Computed values

Within transition-state theory on r2SCAN+rVV10, the reaction Sn-O + CH3OH → Sn-OCH3 + H-O of one molecule with one Sn-O bond in SnO₂ (amorphous) (for cleavage of one 1.92 Å bond selected for a low transition-state energy, where the attacked Sn has 6 O neighbors and the departing O has 2 Sn neighbors, with an Sn–O–Sn angle of 140°) (remark: not checked against measurements; a learned potential made the glass; other bonds change too; may be several orders of magnitude too high; the search is unsure in glasses with a metal; includes the molecule's move from another atom, where it may react more easily; rough, as the saddle's unstable mode wasn't resolved; the attacked bond doesn't fully break; no tunnelling or back reaction) is found to have a decadic logarithm of the rate coefficient in s⁻¹ for a molecule in the site neighbouring the bond at 25 °C of 1.7.